Simulation summary

| crystal | space group | case | method | remark | result |
|---|---|---|---|---|---|
| MoSiC$_{2}$ | No. 156 | - | PBE+SOC | - | electronic DOS in a window of about ±0.4 eV centered on the Fermi energy 0.412 states/eV per atom |
| intermetallic AgCd | No. 166 | - | PBE+D3(BJ) | - | electronic DOS in a window of about ±0.4 eV centered on the Fermi energy 0.251 states/eV per atom |
| Rb$_{2}$SbBr$_{6}$ | No. 225 | neutral native Br interstitial, cell size N$_{atoms}$ = 36 | RPBE | doubtful | electronic DOS in a window of about ±0.4 eV centered on the Fermi energy 0.225 states/eV per atom |
| NbSiC$_{2}$ | No. 186 | neutral interstitial H atom, cell size N$_{atoms}$ = 32 | DFT-PBE | doubtful: the average over energy may be far from the value at the Fermi level itself, and can even change the other way | electronic DOS in a window of about ±0.4 eV centered on the Fermi energy 0.390 states/eV per atom |
| TaWCN | No. 25 | B-for-C substitution, site fraction 1/8 | DFT-PBEsol | - | electronic DOS in a window of about ±0.4 eV centered on the Fermi energy 0.167 states/eV per atom |
| cubic CoZrF$_{6}$ | - | Ta-for-Zr substitution, site fraction 1/4 | DFT-r2SCAN | doubtful: the cells may be in different spin or electronic states, so their differences needn't come from the stated change | electronic DOS in a window of about ±0.4 eV centered on the Fermi energy 0.280 states/eV per atom |
| V6GaSi | Pm-3 | - | DFT-PBE | doubtful | electronic DOS in a window of about ±0.4 eV centered on the Fermi energy 1.286 states/eV per atom |
| hafnium tungsten carbide (Hf$_{3}$W$_{3}$C$_{5}$) | No. 8 | B-for-C substitution (site 3 of 3), 20% B substitution | DFT-PBE | - | electronic DOS in a window of about ±0.4 eV centered on the Fermi energy 0.288 states/eV per atom |
| Ti$_{4}$C$_{3}$N | No. 166 | - | DFT-r2SCAN | - | electronic DOS in a window of about ±0.4 eV centered on the Fermi energy 0.196 states/eV per atom |
| Ta5TiC6 | Cmmm | - | DFT-r2SCAN | doubtful | electronic DOS in a window of about ±0.4 eV centered on the Fermi energy 0.290 states/eV per atom |
| V$_{3}$C$_{2}$F | No. 115 | Sn-for-vanadium substitution (4-fold site), 16.7% Sn substitution | DFT-PBE | - | electronic DOS in a window of about ±0.4 eV centered on the Fermi energy 0.717 states/eV per atom; spin polarization around the Fermi energy 27.27 %; net μ$_{spin}$ per cell 3.113 μB; max. atomic spin moment m$_{s}$ 1.010 μB |
| lanthanum scandium titanium oxide (La$_{2}$ScTiO$_{6}$) | No. 87 | - | DFT-r2SCAN | - | electronic DOS in a window of about ±0.4 eV centered on the Fermi energy 0.291 states/eV per atom; spin polarization around the Fermi energy 78.06 %; max. atomic spin moment m$_{s}$ 0.508 μB |